We ran rSCAN on Ru (space group Fm3̄m, no. 225) (-0.5% biaxial strain in the (111) plane) and found that its density of states N(E) averaged over approximately E_F ± 0.2 eV is 1.033 states/eV per atom, its average Fermi velocity is 7.135 10⁵ m/s, its strain-induced change in total energy is 1.578 meV atom⁻¹ and its average in-plane stress (σ_xx + σ_yy)/2 (tensile > 0) is -3.739 GPa.

When Sr2NiO3F (space group P4/nmm) is calculated with PBEsol, the polycrystalline shear wave velocity is 3.129 km/s and the elastic-constant Debye temperature T_D is 441.9 K.

When KMnCl₃ (space group Pm3̄m, no. 221) (at 2 GPa) is calculated with SCAN, the direction-averaged hole mass m_h (harmonic mean) is 1.241 m0 and the largest local magnetic moment (spin contribution) is 4.337 μ_B. When KMnCl3 (β, Pnma) at ambient pressure is measured, the ordered moment is 3.78 μB (for Mn, spiral magnetic structure).

When TiFePt₂ (space group I4/mmm, no. 139) is calculated with HSE06, the compression modulus is 213 GPa.

We ran HSE12 on NaCd₂InS₄ (space group Cm, no. 8) and found that its calculated E_gap is 2.60 eV.

We ran PET-OMat-S (machine-learned potential) on BaLi₄P₂ (space group R3̄m, no. 166) and found that its G_Hill is 31.22 GPa, its isotropic Young's modulus in the Voigt–Reuss–Hill (VRH) scheme is 73.84 GPa, its single-crystal elastic constant C11 is 87.19 GPa, its single-crystal elastic constant C12 is 17.64 GPa, its single-crystal elastic constant C13 is 11.44 GPa and its single-crystal elastic constant C33 is 93.48 GPa.

We ran PBEsol on YCo₂B₂ (space group Fddd, no. 70) and found that its lowest zone-center optical phonon frequency (negative if imaginary) is 118.0 cm-1.

When Sn3Hg3S2Te4 (space group Pm) is calculated with PBEsol, the formation enthalpy is -0.20 eV per atom.

When WMo2Ni (space group P4/mmm) is calculated with PBEsol, the density is 12.75 g/cc, the mean NN distance is 2.688 Å, the a is 3.802 Å, the length of lattice vector c is 3.914 Å and the mean distance between the molybdenum site and the 12 closest atoms is 2.715 Å.

When ordered Sr₅N₂Se₀.₅S₁.₅ (space group P1, no. 1) is calculated with HSE12s+SOC, the calculated E_gap is 1.65 eV.

We ran PBEsol on ordered BaMgAl₀.₂₅Ga₀.₇₅ (space group I4mm, no. 107) (+0.75% uniaxial strain along [110]) and found that its strain-induced change in total energy is 0.133 meV atom⁻¹ and its tension-positive uniaxial stress is 0.293 GPa.

When SnZrSe₂Te₂ (space group Cm, no. 8) (-3.6% biaxial strain in the (100) plane) is calculated with r2SCAN+D3(BJ), the density of states N(E) averaged over approximately E_F ± 0.2 eV is 0.235 states/eV per atom, the strain-induced change in total energy is 25.99 meV atom⁻¹ and the average in-plane stress (σ_xx + σ_yy)/2 (tensile > 0) is -4.093 GPa.